According to PBE, Cd2HgS2Se (space group P3m1, no. 156) has an a of 4.268 Å and a length of lattice vector c of 10.45 Å.
According to LDA, SnSi3Ge4 (space group P-43m) has a theoretical density of 4.565 g/cm3, a mean nearest-neighbour distance of 2.427 Å, an a of 5.641 Å, an average distance from Si to its 4 nearest neighbors of 2.409 Å and an average distance from Sn to its 4 nearest neighbors of 2.550 Å.
According to PBE+D3(BJ), a neutral nitrogen monovacancy (V_N) (site 1 of 2) in β-N4Si3 (space group P63/m, no. 176) (28-atom supercell) (remark: doubtful) has a total spin magnetic moment of the cell of 0.500 μ_B and a maximum spin magnetic moment on a single atom of 0.132 μ_B.
At the PET-OMAD-S (machine-learned potential) level, HfMoN2 (space group P-6m2) shows an E_f of -1.08 eV/atom.
At the PBEsol level, a neutral palladium monovacancy (V_Pd) in cubic Laves phase Pd2Sr (24-atom supercell) shows a mean outward displacement of first-shell atoms from the defect site of 0.013 Å and a maximum host-atom displacement Δr_max of 0.035 Å.
According to LDA, the (110) IrMn surface (space group P4/mmm, no. 123) (film thickness 3.7 Å) has an E_vac − EF of 5.37 eV.
At the PBE level, the (001) Bi2O6Zn surface (space group P42/mnm, no. 136) (film thickness 9.9 Å) shows a mean nearest-neighbour distance of 2.076 Å, a slab thickness between the outermost nuclei of 8.737 Å and a minimum atomic pair distance r_min of 2.016 Å.
At the PBEsol level, the (100) ordered Hf0.5Zr0.5O2 surface (space group Cmmm, no. 65) (film thickness 6.8 Å) shows a valence band maximum below the vacuum level of 7.43 eV.
According to PBE, a neutral O vacancy (next to 1 Ga) in InGaCuO4 (space group R3m) (28-atom cell) (remark: doubtful) has an electronic DOS in a window of about ±0.4 eV centered on the Fermi energy of 0.330 states/eV per atom and a spin polarization around the Fermi energy of -33.48 %.
At the PBE+D3(BJ) level, a sheet of WO2 (space group R3m) (1 layer) shows a mean nearest-neighbour distance of 2.054 Å, a height difference Δz between the highest and lowest atoms of 2.485 Å and an a of 2.832 Å.
At the PBEsol level, the (110) CoRu2Sn surface (space group Fm-3m, no. 225) (film thickness 6.5 Å) shows an electronic DOS in a window of about ±0.2 eV centered on the Fermi energy of 1.654 states/eV per atom, a spin polarization around the Fermi energy of -35.65 % and a maximum spin magnetic moment on a single atom of 1.782 μ_B.
According to PBE, C substituting for N (next to 2 Hf, 2 Ti and 2 Zr) in HfZr2TiN4 (space group Cmmm) (12.5% C) has an a of 6.391 Å, a unit-cell parameter b of 9.060 Å, a length of lattice vector c of 3.207 Å, a ⟨d⟩ from the doped site to its 6 NNs of 2.231 Å and a volume change per atom of 0.868 %.